formula & space group & system & method & remark & work function Φ [eV] \\
\hline
La6In2N & - & (111) film, ca. 12 Å thick, in the ordered crystal's own setting, outermost In sites occupied by Ga & HSE03 & doubtful: this k-mesh is coarse for a metal & 3.03 \\
Mg4Pd2Ag3 & P-3m1 & (10-10) surface, 11.7 Å film & r2SCAN+D3(BJ)-ATM & - & 3.90 \\
Cu2AsSe2S & Cmc2_1, #36 & (010) surface plane, d_slab = 7.3 Å & r2SCAN meta-GGA & - & 5.58 \\
TiRu3Al2 & P4/mmm, #123 & (101) surface plane, d_slab = 11.4 Å & r2SCAN meta-GGA & - & 4.20 \\
La2Rh2Pd & Immm, #71 & (100) surface plane, d_slab = 4.6 Å & vdW-DF2 & - & 3.52 \\
Ir8Cu & I4/mmm, #139 & (110) surface plane, d_slab = 22.9 Å & r2SCAN meta-GGA & - & 5.64 \\
Pt3Pd2 & - & (110) film, t_film ≈ 8 Å, surface ∥ parent {100}_cubic, outermost Pd → Ni & r2SCAN meta-GGA & doubtful & 5.26 \\
SnCoGe & F-43m, #216 & (110) surface plane, d_slab = 10.4 Å & DFT-LDA & - & 4.78 \\